Simulation summary

When the gas-phase dissociation Ni(dmap)2 → Ni(dmap) + dmap (dmap: 1-dimethylamino-2-propoxo) is calculated with B2GP-PLYP-D3(BJ)//ωB97X-D3(BJ) (remark: not checked against measurements; the double hybrid and the other functionals disagree; spin-contaminated; an electronic state is unsure), the bond strength (BDE, 0 K) is 5.38 eV.
We ran HSE06-D3(BJ)//r2SCAN+rVV10 on the etch step (*C)2SiF2 + HF(g) + H2O(g) → (*C)SiF3 + *CH + H2O(g) (HF breaking the Si-C back bond, with H2O as the proton's relay; once the site has reacted with 1 HF) on 4H-SiC(0001), with one H on each top Si atom (0.98 nm² cell) (remark: not checked against measurements; on the hexagonally stacked one of this polytype's two terraces) and found that its coadsorption energy E$_{coads}$ of both reactant molecules (negative = bound) is -0.71 eV.
When the reaction [C4H9S]* + Mo(NMe2)4 → NMe2* + [C4H9S]Mo(NMe2)3 (Mo(NMe2)4 = tetrakis(dimethylamido)molybdenum) at a full inhibitor layer of butanethiol (bound by BuSH → C4H9S* + ½ H2; 5.9 per nm²), less one molecule per cell, on clean molybdenum (110) surface (in-plane cell area 1.54 nm², pressure of the gas 10 Pa) is calculated with transition-state theory on rev-vdW-DF2//r2SCAN+rVV10 (remark: not checked against measurements; from a constrained structure, not a true saddle; its electronic state is in doubt; with estimated vibrations), the log10 of the first-order rate constant for reaction of the adsorbed species, in s⁻¹, at 250 °C is -55.8.
When the reaction Rh(CH$_{2}$CHCH$_{2}$)(CO)$_{2}$(g) + Si$_{2}$H$_{6}$(g) → Rh(SiH$_{3}$)(CO)$_{2}$(g) + SiH$_{3}$CH$_{2}$CHCH$_{2}$(g) is calculated with ωB97X-D3(BJ), the d(Rh–Si) of the new bond in the first product is 2.29 Å, the Mayer's bond order for the new rhodium-silicon bond in the first-listed product is 1.06, the charge on Rh in the first product from Hirshfeld population analysis is 0.07 e, the new Si–C bond length in the second product is 1.88 Å, the Mayer bond order between the newly bonded Si and C atoms in the second product is 1.03 and the Hirshfeld charge at the Si center of the second product is 0.31 e.
We ran r2SCAN+rVV10//rev-vdW-DF2 on the conversion of adsorbed CH$_{3}$CH and adsorbed oxygen into adsorbed CH$_{2}$CH and adsorbed OH on Rh(111) (remark: not checked against measurements; the slab's lower magnetic state isn't used) and found that its ΔE$_{r}$ (each adsorbed species calculated separately) is 0.12 eV.
When one adsorbed Mo atom on a (100)-oriented Cu substrate compressed by 3% along both in-plane directions is calculated with PBEsol (remark: the same calculation in r2SCAN+rVV10 missed its lab check on metal adatoms), the ΔE$_{ads}$ from the free atom (negative = exothermic) is -3.129 eV.
When bis(cyclopentadienyl)dimethylhafnium adsorbed on a full inhibitor layer of butanethiol (bound by BuSH + OH* → C4H9S* + H2O; 3.3 per nm²) on amorphous HfO$_{2}$ surface bearing 6.7 OH groups per nm² (surface cell area 1.19 nm²) is calculated with transition-state theory on rev-vdW-DF2//r2SCAN+rVV10 (remark: not checked against measurements; one patch of a glass that a learned potential made; with estimated vibrations), the Arrhenius activation energy E$_{a}$,des for desorption of the intact molecule, T = 250 °C is 0.49 eV, the 150 °C rate constant for desorption as the intact molecule, as log10(k/s⁻¹) is 11.9 and the 250 °C rate constant for desorption as the intact molecule, as log10(k/s⁻¹) is 13.0.
When interstitial H in amorphous In-Ga-Zn oxide (In:Ga:Zn = 3:1:1) (mean over sites) is calculated with DD-PBE0 (remark: a learned potential made the glass; not checked against measurements; some of its traps are shallow in r2SCAN, and may ionise in a larger cell), the relative energy of OH beside two trapped electrons with respect to the hydride (q = -1) is -0.40 eV.
When the reaction RuCp2 → C10H9Ru* + H* (dissociative adsorption) on adsorbate-free Pt(111) (1.07 nm² supercell) is calculated with rev-vdW-DF2//r2SCAN+rVV10 (remark: r2SCAN+rVV10 missed its lab check on barriers; a barrierless path may exist; a higher saddle may lie on the way; a lower path may exist; its electronic state is in doubt; the saddle covers only a later part of the step), the activation barrier relative to the start of the reaction pathway is 0.72 eV, the apparent barrier referenced to separated reactants is -0.67 eV, the reverse reaction barrier is 0.38 eV and the E$_{a}$,overall (largest energy increase from any state to a later one) is 0.72 eV.
We ran r2SCAN on a suspended (0001)-oriented film, 1.07 nm in thickness, of ruthenium (Ru) [P6$_{3}$/mmc, no. 194] (thickness: 5 atomic layers, adsorbate: H (ordered, top side only), coverage: 7.9 atoms/nm²) (remark: this method missed its lab check on elements' work functions) and found that its average work function of the top and bottom surfaces is 5.00 eV.
We ran r2SCAN on Si_Hf–V_Hf defect complex in hafnium monosilicide (HfSi) [Pnma, no. 62] (remark: not checked against measurements; a lower path may exist) and found that its migration volume along c is 9.0 Å³, its ν* (Vineyard), ∥ c is 3.3 THz and its magnitude of the imaginary frequency at the saddle point along c is 1.1 THz.
We ran LAK on r2SCAN geometries on an O atom (bonded to 3 In; to 4 In without the defect; 3.91 Å from the defect) at an O vacancy (charge +2; the missing O was bonded to 4 In; nearest metals In at 2.2 Å, In at 2.4 Å, In at 2.4 Å, In at 2.7 Å and In at 4.0 Å) in amorphous form of In$_{2}$O$_{3}$ (remark: such values missed their lab check; a learned potential made the glass) and found that its ¹⁷O quadrupolar coupling constant C_Q is 3.53 MHz.